Compound & System & Method & Unit-cell edge length a [Å] & b-axis lattice constant [Å] & Average nearest-neighbor distance [Å] & Distance between the outermost atomic planes [Å] \\
\hline
SrNi2As2 & (101) film, about 8 Å thick (on the ordered crystal's own axes) & GGA-PBEsol & 4.120 & 10.95 & 2.432 & 6.738 \\